Calculated properties

rutile GeO2 in P42/mnm, Au on Ge's site, charge 0, spin 1/2, about C2h symmetry, nucleus: O with 3 Ge at 1.88 to 1.90 Å, 4.34 Å from the atom with the most spin, mean of 2 alike; r2SCAN on HSE06 geometries; ¹⁷O CQ 7.93 MHz; spin-up minus spin-down electron count in the atom's Voronoi cell 0.005 electrons
monoclinic O2Zr in No. 14, Mn on the Zr site (Mn(Zr)), charge +1, spin 2, about C1 symmetry, nucleus: O with 1 Mn at 1.87 Å and 2 Zr at 2.10 Å, 1.87 Å from the atom with the most spin; r2SCAN on HSE06 geometries; ¹⁷O CQ -3.99 MHz; spin-up minus spin-down electron count in the atom's Voronoi cell 0.031 electrons
alpha-Al2O3 in R-3c, Pt on Al's site, charge +2, spin 1/2, about C1 symmetry, nucleus: O with 3 Al at 1.89 to 2.18 Å and 1 Pt at 1.90 Å, 1.9 Å from the atom with the most spin; r2SCAN on HSE06 geometries; ¹⁷O CQ 5.39 MHz; spin-up minus spin-down electron count in the atom's Voronoi cell 0.267 electrons
monoclinic HfO2 in No. 14, Se on the O site (Se(O)), charge +1, spin 1/2, on the O site with 3 Hf at a mean 2.08 Å, about C1 symmetry, nucleus: O with 3 Hf at 2.08 to 2.19 Å, 2.55 Å from the atom with the most spin; r2SCAN on HSE06 geometries (remark: this charge is never the stable one); ¹⁷O CQ -1.23 MHz; spin-up minus spin-down electron count in the atom's Voronoi cell 0.054 electrons